{"formula": "amorphous SiO2 with 4.1 F per nm²", "case": "etch step (*O)SiF3 + CHF3(g) → *OCHF2 + SiF4(g) (CHF3 breaking the last Si-O back bond; once the site has reacted with 2 HF), at the Si that starts bonded to F at 1.56, F at 1.57, F at 1.57 and O at 1.60 Å, whose 1.60 Å bond breaks, 1.45 nm² cell", "xc": "r2SCAN+rVV10", "remark": "not checked against measurements; a better way to the gas may need less; one patch of a glass that a learned potential made; one site of one small amorphous model; the surface is metastable, as it has a lower form", "desorption energy of the gas-phase product [eV]": 0.35}